{"compound": "interstitial O near the interface of amorphous Al2O3 on amorphous InGaZnO4", "system": "3.9 Å into the amorphous InGaZnO4 from interface 1, bonded to 1 Ga + 2 O at charge +2, bonded to 1 Ga + 2 In at charge -2, Fermi level at the VBM of amorphous InGaZnO4, against O2 molecules", "method": "hybrid DFT (HSE06)", "remark": "one site in one model; not checked against measurements", "formation energy of the defect with charge q = 0 [eV]": 0.96, "formation energy of the defect with charge q = -1 [eV]": 2.74, "formation energy of the defect with charge q = -2 [eV]": 4.46}
{"compound": "CH3CH(CH3)NCHCHNC(CH)CH3* on Al/Ni-terminated NiAl(110)", "method": "r2SCAN+rVV10//rev-vdW-DF2", "remark": "the same calculation in rev-vdW-DF2 missed its lab check", "formation energy (gas-phase references: CH4, NH3, H2) [eV]": 8.25}
{"compound": "O vacancy in the vicinity of the a-InGaZnO4/a-SiO2 interface", "system": "6.3 Å deep in a-InGaZnO4 from interface 2, bonded to 2 In and 2 Zn, for E_F at the valence band edge of a-InGaZnO4 and O2 molecules as the reservoir", "method": "hybrid DFT (HSE06)", "remark": "one site in one model; not converged with the cell's size; an unsure charge correction; a lower structure may be missing; not checked against measurements", "formation energy of the defect with charge q = +2 [eV]": -2.45}
{"compound": "Cl dopant at the O site of amorphous In-Ga-O with cation ratio In:Ga = 1:5", "system": "site: O, original bonds: Ga 1.89/1.93/2.06/2.28 Å, Fermi level: CBM, reference states: ½Cl2 and ½O2", "method": "HISS", "remark": "a learned potential made the glass; not checked against measurements; one site in one model; includes a lasting rearrangement of the glass; a lower form of another sort isn't counted", "formation energy at charge +1 [eV]": 2.28}
{"compound": "CHCC* on Co/Si-terminated CoSi(100)", "method": "r2SCAN+rVV10//rev-vdW-DF2", "remark": "the same calculation in rev-vdW-DF2 missed its lab check; the slab's lower magnetic state isn't used", "reaction energy of formation from gaseous CH4 and gaseous H2 [eV]": 5.07}
{"compound": "interstitial F in amorphous In-Ga-Zn-O with an In:Ga:Zn atomic ratio of 2:2:1", "system": "fluoride site in the -1 state, F bound to 2 In (2.13, 2.16 Å), E_F at the CB edge, ref. ½F2", "method": "HSE06 (relaxed in HSE06)", "remark": "a learned potential made the glass; not checked against measurements; one site in one model", "formation energy at charge -1 [eV]": -2.99}
{"compound": "chain-C6 adsorbed on Si-terminated tetragonal MoSi2(112)", "system": "chain-C6: a chain of bare carbon atoms", "method": "rev-vdW-DF2", "remark": "this method missed its lab check", "reaction energy of formation from gaseous CH4 and gaseous H2 [eV]": 9.84}
{"compound": "atomic P adsorbed on Si-terminated TaSi2(10-12)", "method": "r2SCAN+rVV10//rev-vdW-DF2", "remark": "the same calculation in rev-vdW-DF2 missed its lab check", "reaction energy of formation from gaseous PH3 and gaseous H2 [eV]": -1.43}